[Cu(H2PO4)3(H2O)2]⁻ in aqueous solution, square pyramidal, doublet, ligand bound by 3 phosphoryl O, protonated at phosphoryl O ×6; ligand, in any protonation state: phosphate by ωB97M-V/SMD//B3LYP-D4 with no outer waters => lowest Wiberg bond order from Cu to the ligand's phosphoryl O 0.07, highest Wiberg bond order from Cu to the ligand's phosphoryl O 0.22, lowest Wiberg bond order from Cu to water 0.16, highest Wiberg bond order from Cu to water 0.19